Compound; System; Functional; Remark; Ek of HCl normal to the surface (t = 26.8 fs) [eV]; Ek of HCl normal to the surface (t = 53.8 fs) [eV]; Ek of HCl normal to the surface (t = 83.8 fs) [eV]; Ek of HCl normal to the surface (t = 115.3 fs) [eV]; Ek of HCl normal to the surface (t = 149.8 fs) [eV]; Ek of HCl normal to the surface (t = 187.3 fs) [eV]
rearranged form of amorphous SiO2 with free OH, then modified (added HCl: 2.8 per nm²); recoil ejection of HCl from the surface, kick along the outward normal to the group HCl as a whole, which has no covalent bonds to the surface and whose Cl lies 1.35 Å below the highest atom, 1.45 nm² cell at 0 K, one trajectory after a recoil of 0.7143 eV; r²SCAN molecular dynamics; a learned potential made the glass; 0.65; 0.60; 0.52; 0.43; 0.35; 0.29